First-principles data

r2SCAN predicts that tetragonal Fe5Ni4 (space group I4/mmm, #139) has a magnetization M of 1.87 Bohr magnetons per atom.
r2SCAN gives orthorhombic Mn5Ga3 (space group Cmmm, #65) a formation energy from the elements of -0.18 eV/atom.